With PBEsol on HSE06 geometries, we obtain for interstitial tantalum in beta-silicon nitride (charge 0, spin 1/2, about S6 symmetry, nucleus: Si with 4 N at 1.73 to 1.75 Å, 3.48 Å from the atom with the most spin, mean of 6 alike) a net spin on the atom (in its Voronoi cell) of 0.003 electrons.
With RPBE//rev-vdW-DF2, we obtain for CH₃C(CH₂)CH₂* → CH₃C(CH)CH₂* + H* on the Al-terminated Al₃Ta(110) surface (remark: not checked against measurements) a reaction energy (each species adsorbed separately) of 1.27 eV.
With scalar-relativistic r2SCAN, we obtain for an isolated pair of neutral Xe and W atoms (lowest electronic state found) an energy of the next electron configuration found above the lowest (0.45 Å apart) of 0.51 eV, an energy of the next electron configuration found above the lowest (0.6 Å apart) of 0.81 eV, an energy of the next electron configuration found above the lowest (0.7 Å apart) of 0.29 eV, an energy of the next electron configuration found above the lowest (0.8 Å apart) of 0.91 eV, an energy of the next electron configuration found above the lowest (0.9 Å apart) of 0.94 eV and an energy of the next electron configuration found above the lowest (1 Å apart) of 0.90 eV.
Calculations on CHC(O)CH₂O on the (111) surface of copper with rev-vdW-DF2 (remark: this method missed its lab check) yield a formation energy (against CH4(g), H2O(g) and H2(g)) of 5.02 eV.
With ωB97M-V//ωB97X-D3(BJ), we obtain for the gas-phase dissociation GaMePh → GaPh + CH3 (remark: not checked against measurements) a bond dissociation energy at 0 K of 1.37 eV.
Calculations on single Ta adatom on a free-standing pristine 1T-PtSe₂ monolayer with r2SCAN+rVV10 (remark: not checked against measurements) yield a barrier to pass through the sheet from where it lands of 1.25 eV.
With transition-state theory on rev-vdW-DF2//r2SCAN+rVV10, we obtain for the etch step (*O)2SiF2 + SF4(g) → (*O)SiF3 + *OSF3 (SF4 breaking the Si-O back bond) on hydroxylated α-quartz SiO₂(0001) (9.7 geminal silanols/nm²) (in-plane cell area of 1.44 nm²) (remark: r2SCAN+rVV10 missed its lab check on barriers) a log10 of the rate of crossing the barrier in s⁻¹ (from the gas at 1 Torr, per free site, 25 °C) of -32.1, a log10 of the rate of crossing the barrier in s⁻¹ (from the gas at 1 Torr, per free site, 250 °C) of -18.5, a log10 of the rate of crossing the barrier in s⁻¹ (from the gas at 1 Torr, per free site, 600 °C) of -11.0, a log10 of the rate constant of crossing the barrier in s⁻¹ (from the adsorbed state, 25 °C) of -28.9, a log10 of the rate constant of crossing the barrier in s⁻¹ (from the adsorbed state, 250 °C) of -11.8 and a log10 of the rate constant of crossing the barrier in s⁻¹ (from the adsorbed state, 600 °C) of -2.8.
With ωB97M-V//ωB97X-D3(BJ), we obtain for the gas-phase dipolar dissociation e⁻ + CoBr(CO) → CoBr⁻ + CO⁺ + e⁻ (remark: not checked against measurements; a ground state's spin is unsure) a thermochemical threshold energy at 0 K of 14.37 eV.
With ωB97M-V//r2SCAN+rVV10 with a CCSD(T) cluster correction, we obtain for the reaction SiCl2(g) + H* → SiHCl2* (insertion in a surface bond) at a surface Si atom on (111) face of silicon capped with hydrogen atoms (surface supercell of 1.15 nm²) (remark: not checked against measurements) an adsorption energy before reaction (negative if bound) of -0.28 eV and a reaction energy (from the separated reactants to the product) of -1.86 eV.
With harmonic transition-state theory on rev-vdW-DF2, we obtain for SiHF₃(a) → SiF₃(a) + H(a) on CoSi(100)-Co/Si (remark: this method missed its lab check on barriers) a log10 of the forward rate constant in s⁻¹ (200 °C) of 11.7, a log10 of the forward rate constant in s⁻¹ (300 °C) of 12.0, a log10 of the forward rate constant in s⁻¹ (400 °C) of 12.2, a log10 of the backward rate constant in s⁻¹ (300 °C, per site at unit coverages) of 11.5 and a log10 of the reaction probability per collision from the gas (300 °C) of 0.0.
Calculations on the dissociation step *C₂H₅ → *CH₃ + *CH₂ on the (0001) facet of Ru with rev-vdW-DF2 yield a C-C distance in the transition state (breaking bond) of 2.01 Å, a magnitude of the transition state's imaginary frequency (rigid slab) of 535 cm-1, a net Bader charge on the adsorbate in the transition state of -0.38 e and a zero-point correction to the forward barrier of -0.12 eV.
Calculations on Zn on In's site in bixbyite In2O3 (Ia-3) (charge +1, spin 1, on the In site with 6 O at a mean 2.19 Å, about C2 symmetry, nucleus: O with 4 In at 2.14 to 2.29 Å, 2.66 Å from the atom with the most spin, mean of 2 alike) with PBEsol on HSE06 geometries (remark: a lower, rearranged state exists) yield an isotropic ¹⁷O hyperfine coupling a of -3.84 MHz, an axial ¹⁷O hyperfine coupling b (A∥ = a + 2b) of -11.7 MHz, a quadrupole coupling eQVzz/h of ¹⁷O of -1.62 MHz and a net spin on the atom (in its Voronoi cell) of 0.148 electrons.
Calculations on a missing silicon atom near the interface of pseudomorphic Si₀.₇₅Ge₀.₂₅ on Si(001) (in Si₀.₇₅Ge₀.₂₅, 2.1 Å from interface 1, bonded to 4 Si atoms) with HSE06 (remark: one site in one model; one charge is only metastable; a nearby site is lower; a lower state of another sort isn't counted; this method missed its lab check) yield a vertical level above valence band of Si0.75Ge0.25 (charge +2 to +1) of -0.07 eV, a relaxation energy after the vertical transition (charge +2 to +1) of 0.16 eV and a mass-weighted displacement ΔQ between the charge states (+2/+1) of 3.4 amu^½ Å.
Calculations on gaseous BeBr (name: beryllium monobromide) with binary-encounter-Bethe (BEB) theory on Hartree-Fock orbitals with an ωB97M-V threshold (remark: not checked against measurements) yield a peak total electron-impact ionization cross section of 6.32 Å² and an electron energy at the peak of the ionization cross section of 56 eV.
With rev-vdW-DF2, we obtain for the reaction AlH* → Al* + H* on Al-terminated γ-TiAl(110) (remark: this method missed its lab check) an activation barrier from the adsorbed reactant of 0.98 eV.
Calculations on SiHN(CH₃)₂_ads → SiN(CH₃)₂_ads + H_ads on silicon-terminated tetragonal WSi₂(112) with harmonic transition-state theory on r2SCAN+rVV10//rev-vdW-DF2 (remark: the same calculation in rev-vdW-DF2 missed its lab check on barriers; the barrier may be too low, as DFT didn't follow the whole path) yield a log10 of the backward rate constant in s⁻¹ (300 °C, per site at unit coverages) of 5.5.
With PBEsol on r2SCAN+rVV10 geometries, we obtain for a rutile cell of 16 TiO₂ formula units in which 1 Be and 2 Ta occupy Ti sites (space group Cm, lowest-energy configuration sampled, fully relaxed at zero pressure, a ≤ b in the parent rutile frame) (remark: not checked against measurements; the rutile cell is partly reconstructed; the rutile cell can't hold a distortion that may lower it) a mean Born effective charge of Be along a of 2.34 e, a mean Born effective charge of Be along b of 1.84 e, a mean Born effective charge of Be along c of 2.54 e, a mean Born effective charge of Ti along a of 5.82 e, a mean Born effective charge of Ti along b of 5.93 e and a mean Born effective charge of Ti along c of 7.30 e.
With harmonic transition-state theory on optB88-vdW//rev-vdW-DF2, we obtain for the reaction SiO* → O* + Si* on Mo(111) (remark: the same calculation in rev-vdW-DF2 missed its lab check on barriers) a log10 of the forward rate constant in s⁻¹ (200 °C) of 8.0, a log10 of the forward rate constant in s⁻¹ (300 °C) of 8.9, a log10 of the forward rate constant in s⁻¹ (400 °C) of 9.4, a log10 of the backward rate constant in s⁻¹ (300 °C, per site at unit coverages) of 5.7 and a log10 of the reaction probability per collision from the gas (300 °C) of 0.0.
With r2SCAN-D4//ωB97X-D3(BJ), we obtain for the gas-phase dissociation BMeF → BF + CH3 (remark: not checked against measurements) a bond dissociation energy at 0 K of 2.36 eV.
Calculations on a Mo atom (bonded to 2 O and 2 Cl, and to 2 O of the surface) of intact adsorbed MoO2Cl2 on amorphous InGaZnO₄ bearing 6.9 OH groups per square nanometer (adsorption density 0.86 nm⁻²) with r2SCAN on r2SCAN+rVV10 geometries (remark: one small patch, and a learned potential made the glass; the surface is metastable, as it has a lower form; partly dissociated, with a bond stretched by over 18%; at best metastable, as a reacted form is lower; a bond of the surface opens; less sure, as electrons probably drifted into a level that the hole pulls down) yield a Bader charge of Mo (with the core hole, counting its charge) of 2.29 e and an adsorbate's gain of Bader electrons with the core hole (which overstates the charge transfer) of 0.59.
Calculations on a short-circuited Mo(111)/ZrO₂(111)/Mo(111) capacitor with the film in the ferroelectric Pca2_1 phase (film thickness 6 cation planes, BCC Mo electrodes strained to the film, sharp interfaces, single domain, cubic fluorite reference for P) with TASK on r2SCAN+rVV10 geometries (remark: the same calculation in HSE06 missed its lab check; the electrode is strained by up to 6.8%) yield an electron barrier (interface that the polarization points away from) of 0.95 eV, an electron barrier (interface that the polarization points toward) of 1.36 eV, a hole barrier (interface that the polarization points away from) of 4.16 eV and a hole barrier (interface that the polarization points toward) of 3.75 eV.
Calculations on a Si atom (in H4NSi3; bonded to H and N, and to 2 Ru and Al of the surface) of reacted trisilylamine (split into H4NSi3 (on Al and Ru) and 5 × H (on Ru)) on bare, unpassivated (110) RuAl (adsorption density 1.00 nm⁻²) with PBEsol ΔSCF on r2SCAN+rVV10 geometries (remark: not checked against measurements; other products may be lower) yield a core-level Si 2p3/2 binding-energy shift (relative to Si bonded to 3 H and N in gaseous SiH3(NSi2H6), after adding the adsorbate-free surface's work function) of -2.88 eV.
Calculations on the gas-phase reaction e + SiBr₄ → SiBr₃ + Br⁺ + 2e with B2GP-PLYP-D3(BJ)//ωB97X-D3(BJ) (remark: not checked against measurements) yield a thermochemical threshold energy at 0 K of 15.38 eV.
With r2SCAN, we obtain for HfO₂ (hafnium oxide) (P2₁/c, monoclinic) (tensile loading ∥ [101̄], lateral and shear stresses relaxed, baddeleyite structure, a < b < c, monoclinic angle β = 100°) a Young's modulus (at small strain) of 162 GPa.
With scalar-relativistic CCSD(T), we obtain for a free pair of neutral selenium and yttrium atoms (b = 0 trajectory on the lowest electronic state found, as a function of relative translational energy) (remark: not checked against measurements) a distance of closest approach (at 1000 eV) of 0.622 Å and a distance of closest approach (at 3000 eV) of 0.4413 Å.
With r2SCAN+rVV10, we obtain for SiH3(NEt2) adsorbed on bare NiSi(010), in the setting Pnma, whose b is the shortest axis (molecular adsorption, coverage 0.89 nm⁻²) (remark: the thin slab distorts; the surface is metastable, as it has a lower form) a deformation energy of the surface of 0.48 eV, a deformation energy of the adsorbate of 1.95 eV, an interaction energy of the deformed adsorbate and surface of -4.77 eV and a nonlocal dispersion term of the adsorption energy of -0.64 eV.
Calculations on a 3-layer stack of GaSe in AbbA BccB AbbA stacking (atomic planes listed from the bottom, A/B/C for anions and a/b/c for cations) with optB86b-vdW (remark: not checked against measurements) yield a mean electrostatic potential at layer 2's atoms minus layer 1's (from the bottom) of -14.9 mV and a mean electrostatic potential at layer 3's atoms minus layer 2's (from the bottom) of 14.9 mV.
With RPBE on r2SCAN+rVV10 geometries, we obtain for one silver atom on an unsupported, defect-free monolayer of 1H-WSe₂ (remark: not checked against measurements) a barrier to pass through the sheet from where it lands of 5.38 eV.
Calculations on GaEt3 adsorbed on bare bixbyite Y2O3(111) (molecular adsorption, coverage 0.52 nm⁻²) with rev-vdW-DF2//r2SCAN+rVV10 (remark: not checked against measurements) yield an adsorption energy (negative if bound) of -2.07 eV.
Calculations on the reaction Ir(CH2CHCH2)3* → Ir(CH2CHCH2)2(CH2CCH2)* + H* on Ir(211) with r2SCAN+rVV10//rev-vdW-DF2 (remark: the same calculation in rev-vdW-DF2 missed its lab check) yield an activation barrier from the adsorbed reactant of 1.19 eV and an energy of the transition state relative to the gas-phase reactant of -5.13 eV.
Calculations on Pca2₁ Hf₀.₅Zr₀.₅O₂ with Sc on 6.25% and W on 3.12% of the cation sites (zero stress, single Zr₁₅Hf₁₄Sc₂WO₆₄ SQS, single domain, axis 1 ∥ long axis, axis 3 ∥ P (fluorite reference)) with r2SCAN (remark: not checked against measurements) yield an elastic constant C11 of 338 GPa, an elastic constant C22 of 389 GPa, an elastic constant C33 of 384 GPa, an elastic constant C23 of 124 GPa, an elastic constant C13 of 94 GPa and an elastic constant C12 of 127 GPa.
With r2SCAN+rVV10, we obtain for a loss peak (mostly the O-H stretch of OH bonded to two Al) in the infrared difference spectrum (after less before, reacting groups only, field normal to the surface, 20 cm-1 line width) of the step O-H* + O-MoF5* → (O)2MoF4* + HF (earlier: MoF6 binds at O-H and loses F as HF) on hydroxylated α-Al₂O₃(0001) with a bridging OH density of 15.3 nm⁻² (simulation cell of 1.4 nm²) (remark: not checked against measurements; the product may have lower forms) an infrared intensity lost (per cell, as that of one line of the same height) of 14 km/mol.